First-principles data

CrPSeS3 [C2/m, #12], temp. 600 K
functional: r2SCAN+rVV10
lattice thermal conductivity (kL): 3.9 W/(m·K)
kL (no isotope scattering): 3.9 W/(m·K)
lattice thermal conductivity at a grain size of 100 nm: 2.6 W/(m·K)
phonon thermal diffusivity: 2.1 mm²/s
isochoric volumetric heat capacity: 1.86 MJ/(m³ K)
heat-capacity-weighted anharmonic linewidth-to-frequency ratio in percent: 1.7